First-principles data

| formula | symmetry | system | functional | remark | result |
|---|---|---|---|---|---|
| cubic BAs | F-43m | vacancy of As next to interstitial H, in its lowest form at each charge | r²SCAN | not checked against measurements | lowest eigenvalue of the elastic dipole tensor in charge state +1, with the Fermi level at the VBM (positive for lattice expansion) 1.6 eV; elastic dipole P_mid (intermediate eigenvalue, positive for outward expansion of the crystal), charge +1, EF = VBM 1.6 eV; P_max(q = +1, EF = E_VBM), largest eigenvalue of the elastic dipole tensor (positive = expansion) 4.9 eV |
| bare Cu(111) | - | butanethiol adsorbed, 0.88 nm² cell | transition-state theory on optB88-vdW//r2SCAN+rVV10 | not checked against measurements | Arrhenius activation energy for molecular desorption (250 °C) 0.92 eV; log10 of the molecular desorption rate constant in s⁻¹ at 150 °C 6.3; log10 of the molecular desorption rate constant in s⁻¹ at 250 °C 8.4; log10 of the molecular desorption rate constant in s⁻¹ at 350 °C 9.9; log10 of the molecular desorption rate constant in s⁻¹ at 450 °C 10.8 |
| the reaction TaF4* → TaF3* + F* on Al-terminated Al3Ta(110) | - | - | RPBE//rev-vdW-DF2 | - | intrinsic activation energy of the surface step, from the adsorbed reactant 0.47 eV |
| pristine (1̄11) facet of m-ZrO₂ | - | N atom (in C6H18N3Zr; bonded to 2 C and Zr, and to Zr of the surface; N-C 1.46 to 1.47 Å, N-Zr 2.24 Å, N-surface Zr 2.32 Å) of reacted Zr(NMe2)4 (split into C6H18N3Zr (on O and Zr) and C2H6N (on Zr)), coverage = 0.75/nm2 | r2SCAN+rVV10 | other products may be lower | height h above the top non-H atom of the adsorbate-free slab 1.4 Å |